Computed values

Hf2ZrNbN4 (P-6m2, no. 187) by r2SCAN → near-Fermi-level density of states (DOS, window half-width ≈ 0.2 eV) 0.357 states/eV per atom
Zr3Co2In3 (P31m, no. 157), neutral In-on-Co antisite (In_{Co}), 24-atom cell by r2SCAN+rVV10 → near-Fermi-level density of states (DOS, window half-width ≈ 0.4 eV) 0.509 states/eV per atom
MnPd4Cu4 (I4/mmm, no. 139), (100) face, 7.9 Å film by HSE06 → net magnetic moment μ 0.54 Bohr magnetons per atom
U2Ni2In (P4/mbm) by PET-OMat-S (machine-learned potential) → cell volume per atom 19.3 Å³ per atom
PdNb2S6 (C2/m, no. 12), N incorporated on the S sublattice (N_{S}) (site 1 of 3), 1 in 18 by PET-OMAD-S (machine-learned potential) (remark: doubtful: it includes the strain energy of another functional's geometry) → substitutional energy 1.92 eV
Ni2InGa2, (10-10) thin film, about 11 Å thick (on the ordered crystal's own axes) by PBEsol → near-Fermi-level density of states (DOS, window half-width ≈ 0.2 eV) 0.462 states/eV per atom
OsAl (Pm-3m, no. 221), (110) face, 10.6 Å film by PBEsol → near-Fermi-level density of states (DOS, window half-width ≈ 0.2 eV) 0.893 states/eV per atom
In2Ga4BP7 (Cm), neutral P vacancy (site 5 of 7), 28-atom cell, from the pure elements by WC (remark: doubtful: it includes the strain energy of another functional's geometry) → formation energy E_f 1.67 eV